[HSE06 on r²SCAN geometries] amorphous indium gallium zinc oxide with an atomic ratio of In:Ga:Zn = 3:1:2, Ga atom (bonded to 4 O; 3.39 Å from the defect) at an O vacancy holding two H (charge 0; as two H on metals; the missing O was bonded to 4 In; nearest metals In at 2.1 Å, In at 2.2 Å, In at 2.5 Å, In at 2.5 Å and Ga at 3.6 Å) (remark: such values missed their lab check; a learned potential made the glass): ⁷¹Ga quadrupole coupling C_Q (eQV_zz/h) = 9.7 MHz
[HSE06-D3(BJ)//r²SCAN+rVV10] amorphous Si3N4 functionalized with NH2 (4.3/nm²) and NH (4.3/nm²), etch step (*N)SiF3 + HF(g) → *NH + SiF4(g) (HF breaking the last Si-N back bond, with a neighbouring group of the surface as the proton's relay; once the site has reacted with 2 HF), at the Si atom initially coordinated to three F at 1.58, 1.58 and 1.58 Å and one N at 1.67 Å, breaking the 1.67 Å bond, 1.16 nm² supercell (remark: its edge-sharing tetrahedra may be unusually reactive; one patch of a glass that a learned potential made; one site of one small amorphous model; the surface is metastable, as it has a lower form): theoretical electronic gap of the thin product slab (surface states included, no gas-phase products present) = 4.23 eV, highest occupied energy level of the slab relative to vacuum after the reaction step and removal of any gaseous product = -5.14 eV, slab LUMO energy vs. vacuum after reaction, with any gas-phase product removed = -0.91 eV
[rev-vdW-DF2] bare (100)-oriented TiN surface, ordered monolayer of the thiol C7H8S (R-SH → RS* + ½ H2, R = benzyl), 1-molecule cell, 3.74 molecules/nm² (remark: this kind of calculation missed its lab check; such tilts were far too large): inclination of the molecular tails to the surface normal = 48 degrees
[harmonic transition-state theory on RPBE//rev-vdW-DF2] reaction Ti(CH2)(CH3)Cp2* → Ti(CH3)Cp2* + CH2* on Si-terminated TiSi(210) (axes b < c < a): log10 of the forward rate constant in s⁻¹ at 200 °C = 5.1, log10 of the forward rate constant in s⁻¹ at 300 °C = 6.5, log10 of the forward rate constant in s⁻¹ at 400 °C = 7.5, log₁₀(k_−1/s⁻¹), reverse step, per site with θ = 1 for each reacting adsorbate, T = 300 °C = 4.9
[HSE06] C on O's site with added H near the interface of amorphous SiO2 on amorphous InGaZnO4, 4.0 Å into the amorphous InGaZnO4 from interface 1 (remark: one site in one model; its depth differs with its charge; this method missed its lab check): isotropic In-115 hyperfine coupling constant of the atom with the largest spin density, charge state +4 = 6643.5 MHz
[HSE06] GaN, Hg replacing Ga (Hg_Ga), charge +1, spin 1, about Cs symmetry, nucleus: Ga with 4 N at 1.93 to 1.95 Å, 1.95 Å from the atom with the most spin, mean of 3 alike (remark: the isotropic part lacks core polarization): A_iso(⁶⁹Ga) = -41.2 MHz, Ga-69 dipolar hyperfine constant A_dip (A∥ = A_iso + 2A_dip) = 0.55 MHz
[DLPNO-CCSD(T)/CBS//B3LYP-D4 plus ωB97M-V/SMD solvation] aqueous reaction SiF3(CH=CH2) + H2O → CH2(=CH2) + SiF3(OH), solutes in molecular (undissociated) form, 1 M in pure water, implicit solvation only (remark: checked against only a few measurements): Δ_rG(25 °C) = -94.3 kJ/mol
[r²SCAN+rVV10] Be-Zr co-doped h-BN-like GaN (16.7% Be, 16.7% Zr of cation sites), constrained to be planar, unstressed, disorder represented by a single Ga32Be8Zr8N48 quasirandom cell (remark: not checked against measurements): total energy difference with respect to the wurtzite phase = 290.8 meV per formula unit
[r2SCAN] In2O3 (Ia-3) with Mo on 1.56% of the In sites (4.8×10²⁰ cm⁻³), periodic array of neutral dopants, site beside 6 O, at the undoped r2SCAN lattice, site symmetry -3, no spin-orbit coupling (remark: not checked against measurements; another form is close in energy, and other methods may prefer it; dopant states pin the Fermi level, so the carrier count is an estimate): E_F relative to the CB edge (undoped host, rigid bands, equal number of added electrons) = 0.478 eV, Fermi-level density of states N(E_F) for the same number of electrons in rigid host bands = 6.2e+20 per eV per cm³
[LAK on r²SCAN+rVV10 geometries] Te-doped 2H-MoS2 (P63/mmc, 6.25% of S sites substituted, 2.3×10²¹ cm⁻³), layered bulk, neutral dopants in a periodic supercell, undoped r2SCAN+rVV10 lattice parameters, without SOC (remark: not checked against measurements): impurity scattering potential for electrons (rms matrix element times cell volume) at q = 1.14 Å⁻¹ and 0.02 eV from the conduction band edge = 13 eV Å³
[DD-PBE0 on HSE06 geometries] monoclinic ZrO2 in P21/c, Si on Zr's site next to Si on Zr's site, charge -1, spin 1/2, about C1 symmetry, nucleus: Zr with 7 O at 2.08 to 2.46 Å, with the most spin (remark: hardly checked against measurements for such a metal; this charge is never the stable one; much of the isotropic part may be the PAW potential's error; the isotropic part is numerically unsure by about 3 MHz; the orbital term is left out, and may be large; the isotropic part lacks core polarization): isotropic hyperfine parameter a for zirconium-91 = 58.8 MHz
[r²SCAN on HSE06 geometries] c-BN, Si–vacancy defect pair (Si_B–V_N), charge +1, spin 1/2, about Cs symmetry, nucleus: B with 4 N at 1.54 to 1.57 Å, 2.54 Å from the atom with the most spin, mean of 2 alike: boron-11 quadrupole coupling constant (QCC) = -0.27 MHz, net unpaired spin inside the atomic Voronoi polyhedron = 0.004 electrons
[r2SCAN] amorphous In-Ga oxide (In:Ga = 2:1), In atom (bonded to 6 O at 2.06 to 2.37 Å) (the lower in coupling of 2 such), defect-free, quenched sample 4 (remark: such values missed their lab check, which had only other elements; a learned potential made the glass): ¹¹⁵In quadrupole coupling C_Q (eQV_zz/h) = -186 MHz, quadrupolar asymmetry = 0.69
[TASK] near-interface V_O–N defect in an a-HfO2/ML MoS2 stack, distance from interface 1 into the amorphous HfO2: 1.1 Å (remark: one site in one model; shallow levels aren't counted; a stable charge may be missing): thermodynamically stable charge state for a Fermi energy at the VBM of single-layer MoS2 = 2 e, stable charge state with the Fermi level at the conduction band minimum of monolayer MoS2 = 1 e
[HSE06-D3(BJ)//r²SCAN+rVV10 with a CCSD(T) cluster correction] (101)-oriented α-cristobalite SiO2 with 4.9 single surface silanol groups per square nanometer, etch step (*CH2)2(*O)SiF + HF(g) + H2O(g) → (*CH2)2SiF2 + *OH + H2O(g) (HF breaking the Si-O back bond, with H2O as the proton's relay; CH2 in place of two of the site's O neighbours), periodic slab with a lateral area of 1.63 nm² (remark: r2SCAN+rVV10 missed its lab check on barriers; a higher saddle may lie on the way; a lower path may exist; the saddle covers only a later part of the step): activation barrier relative to the adsorbed reactants = 2.51 eV, energy of the transition state with respect to the infinitely separated reactants = 1.30 eV
[r2SCAN] Re in P63/mmc, free-standing 0.64 nm diameter [2-1-10] nanowire, 6 atoms per repeat, 300 K, current along the wire (remark: not checked against measurements): ballistic quantum conductance at ΔE_F = -0.2 eV = 5.03 G₀, ballistic quantum conductance at ΔE_F = -0.1 eV = 5.01 G₀, ballistic quantum conductance at ΔE_F = +0.1 eV = 5.37 G₀, ballistic quantum conductance at ΔE_F = +0.2 eV = 5.12 G₀
[HSE06 on r²SCAN+rVV10 geometries] hexagonal Al0.75Sc0.25N (layered, basal planes fixed flat) with site occupancies of 2.08% Hf (cation) and 2.08% C (anion), unstressed, disorder represented by a single Al35Sc12HfCN47 quasirandom cell (remark: not checked against measurements): total energy difference with respect to the wurtzite phase = 101.6 meV per formula unit
[G0W0@ωB97X-D3(BJ)//ωB97X-D3(BJ)] gaseous HfCl2(OH)2, name: dichlorodihydroxohafnium (remark: not checked against measurements): binding energy of occupied level 1, counted from the highest, with levels of like energy grouped = 11.5 eV, binding energy of occupied level 2, counted from the highest, with levels of like energy grouped = 11.7 eV, binding energy of occupied level 3, counted from the highest, with levels of like energy grouped = 12.2 eV, binding energy of occupied level 4, counted from the highest, with levels of like energy grouped = 12.5 eV, binding energy of occupied level 5, counted from the highest, with levels of like energy grouped = 12.7 eV, binding energy of occupied level 6, counted from the highest, with levels of like energy grouped = 13.0 eV
[r²SCAN+rVV10 on rescaled rev-vdW-DF2 geometries] inward diffusion of B at the Rh(110) surface, 1.6 B atoms/nm², from its most stable site up to 2.15 Å deep to that 2.15 to 4.3 Å deep (remark: not checked against measurements; a host atom moved far off its site): energy barrier for the entire pathway, neglecting zero-point vibrational energy = 2.19 eV
[r²SCAN-D4//rev-vdW-DF2] sublimation Mg2(hmds)2(C4H9)2(s) → Mg2(hmds)2(C4H9)2(g) (C4H9 has SMILES [CH2-]CCC), C2/c molecular crystal with 2 formula units in the primitive unit cell (remark: the same calculation in rev-vdW-DF2 missed its lab check on differences between like compounds): static-lattice sublimation energy = 131.9 kJ/mol, ΔH_subl at 298 K (est., static energy less 2RT) = 126.9 kJ/mol, D4 vdW part of the vibrationless sublimation energy = 97.0 kJ/mol
[HSE06] monoclinic HfO2, Al–Li defect pair (Al_Hf–Li_i), charge +1, spin 1/2, about C1 symmetry, nucleus: O with 3 Hf at 2.05 to 2.12 Å, 4.93 Å from the atom with the most spin: ¹⁷O HFC principal value A_ii (lowest in magnitude) = -0.27 MHz, principal component of A(¹⁷O) with the second-largest magnitude = -0.36 MHz, ¹⁷O principal hyperfine coupling constant (largest in magnitude) = -7.45 MHz, core contribution to the ¹⁷O Fermi contact term = 1.82 MHz
[r²SCAN+rVV10] non-crystalline Ga2O3, reaction Ga-O + HBr → Ga-Br + H-O of one molecule with one Ga-O bond, product state at one 1.96 Å bond chosen for a low-energy transition state, attacked Ga bonded to 5 O, leaving O bonded to 3 Ga at 95° and 106° to that bond (remark: a learned potential made the glass; other bonds change too; the molecule falls apart with no barrier): Bader charge on the attacked Ga atom = 1.88 e, AIM charge on the departing oxygen atom = -1.32 e, net atomic charge of the molecule's Br from Bader analysis = -0.56 e, Bader charge q(H) of the transferred atom = 0.66 e
[HSE06 on r²SCAN geometries] Ce_Zn-doped MgZnO2 (Pmc21) at 12.5% site fraction, 2.6×10²¹ Ce/cm³, non-SOC calculation, ordered alloy host at its undoped r2SCAN lattice constants, periodic neutral impurity array (remark: not checked against measurements): change in VBM energy due to doping, with the host atom cores as reference = -0.144 eV, Bloch character retained by the valence band edge = 85 %, VBM weight on Ce = 0.3 %, ΔE_C on doping (host-core aligned) = -0.178 eV, Bloch character retained by the conduction band edge = 86 %, Ce character at the bottom of the conduction band = 4.6 %
[r2SCAN] Zn2SnO4 (P4122) with 6.25% of the Zn sites occupied by Sb (1.5×10²¹ cm⁻³), periodic supercell, dopant charge state q = 0, site next to 4 O, undoped r2SCAN cell parameters, site point group 2, SOC not included (remark: not checked against measurements; the Fermi level is uncertain): E_F − E_C = 0.846 eV
[optB88-vdW//rev-vdW-DF2] SiH3CH3* → CH3* + SiH3* on the Si-terminated (10-11) surface of hexagonal MoSi2 (remark: the same calculation in rev-vdW-DF2 missed its lab check): E_a from the adsorbed reactant = 1.84 eV, E_TS − E(gas-phase reactant) = 1.44 eV
[HSE06] ordered AlSb0.75As0.25 in P-43m, #215, Ir replacing Al (Ir_Al), atomically ordered alloy (remark: spin-orbit coupling matters here, and is left out; less sure for a partly filled d or f shell; a lower state may be missing): donor level (+/0) above E_v = 0.36 eV, donor level (+/0) below E_c = 1.06 eV, acceptor level (0/-) above E_v = 1.07 eV, acceptor level (0/-) below E_c = 0.35 eV
[LAK + defect scattering theory] HfSi in Pnma, #62, C–vacancy defect pair (C_i–V_Hf) (remark: not checked against measurements; only the initial slope, as a whole at.% may add far less; spin-orbit coupling would change it; another form may be the real one): direction-averaged residual resistivity per atomic percent in the dilute limit = 140 μΩ cm per at.%
[r²SCAN+rVV10] polar orthorhombic (Pca21) ZrO2 with Ba on 6.25% of the cation sites and compensating vacancies on 3.12% of the O sites, (111) layer, +2% biaxial strain, one quasi-random Zr30Ba2O62 structure, lowest polarization-inversion path found with no constraint on the path, 32 formula units (remark: not checked against measurements; the polar phase is strongly distorted): ferroelectric switching energy barrier = 44.4 meV per formula unit
[HSE06-D3(BJ)//r²SCAN+rVV10] Si(110), with one H on each top Si atom, etch step (*Si)(*SiH)SiF2 + HF(g) + HF(g) → (*Si)SiF3 + *SiH2 + HF(g) (HF breaking the Si-Si chain bond, with a second HF as the proton's relay; once the site has reacted with 1 HF), 1.25 nm² cell (remark: its k-points omit Γ, so the gap may be too wide; other bonds change too): theoretical electronic gap of the thin product slab (surface states included, no gas-phase products present) = 2.45 eV, highest occupied energy level of the slab relative to vacuum after the reaction step and removal of any gaseous product = -5.91 eV, slab LUMO energy vs. vacuum after reaction, with any gas-phase product removed = -3.46 eV
[r²SCAN+rVV10] Sr-Sn co-doped h-BN-like AlN (12.5% Sr, 12.5% Sn of cation sites), constrained to be planar, unstressed, disorder represented by a single Al36Sr6Sn6N48 quasirandom cell (remark: not checked against measurements): total energy difference with respect to the wurtzite phase = 276.0 meV per formula unit
[rev-vdW-DF2] cyclo[C(CH2O)CHCHCHCH] surface species on iridium (100): net Bader charge of the adsorbate = -0.60 e, ΔΦ (after minus before adsorption) at one adsorbate per 1.19 nm² = -1.11 eV, ω_max of the adsorbate (harmonic) = 3057 1/cm
[HSE06 ΔSCF] Si(001) with an overlayer of HfO2, added Cl atom (bonded to 1 Si at 2.14 Å and 1 Hf at 2.73 Å with an angle of 113°; 1.0 Å into the amorphous HfO2 from the interface) at a Si dangling bond (backed by three Si) with added Cl (charge 0; at the interface) in a stack (remark: atoms' shifts narrowly missed their lab check; one small model of the interface): Cl 2p3/2 peak position in binding energy (zero at the Si VBM, one-point experimental calibration) = 199.09 eV